## hafnium nitride (#225), randomly placed W atoms on Hf sites, Hf-site fraction 24%, overall site fraction 12.0/100
PBEsol results
minimum interatomic distance r$_{min}$ for W-W pairs: 2.69 Å
shortest W–Hf distance: 2.83 Å
shortest W–N distance: 2.04 Å
minimum interatomic distance r$_{min}$ for Hf-Hf pairs: 3.00 Å
shortest Hf–N distance: 2.10 Å
minimum interatomic distance r$_{min}$ for N-N pairs: 2.76 Å